{"formula": "amorphous SiO2 with 1.4 × 10¹⁴ free OH groups/cm²", "case": "etch step (*O)3Si(OH) + HF(g) → (*O)2SiF(OH) + *OH (HF breaking the Si-O back bond, with a neighbouring group of the surface as the proton's relay), reacting Si initially has O nearest neighbors at 1.62, 1.64, 1.64 and 1.66 Å and loses its bond to the one at 1.64 Å, 1.45 nm² cell", "xc": "transition-state theory on HSE06-D3(BJ)//r²SCAN+rVV10", "remark": "r2SCAN+rVV10 missed its lab check on barriers; one patch of a glass that a learned potential made; one site of one small amorphous model; other bonds change too; the surface is metastable, as it has a lower form", "log10 of the rate constant in s⁻¹ for reaction from the adsorbed state at 25 °C": -14.5, "log10 of the rate constant in s⁻¹ for reaction from the adsorbed state at 250 °C": -2.9, "log10 of the rate constant in s⁻¹ for reaction from the adsorbed state at 600 °C": 3.1}
{"formula": "Si(100)-2×1 fully terminated by H–Si–Si–H dimers", "case": "reaction Si-H* + Ti(NMe2)4 → Si-NMe2* + TiH(NMe2)3 (ligand's swap with surface hydrogen), 1.18 nm² supercell", "xc": "transition-state theory on r²SCAN+rVV10", "remark": "not checked against measurements; the products lie above the transition state", "log10 of the rate constant (s⁻¹) for reaction from the adsorbed state at 100 °C": -0.3, "log10 of the rate constant (s⁻¹) for reaction from the adsorbed state at 200 °C": 2.3, "log10 of the rate constant (s⁻¹) for reaction from the adsorbed state at 300 °C": 4.1, "log10 of the rate constant (s⁻¹) for reaction from the adsorbed state at 400 °C": 5.3}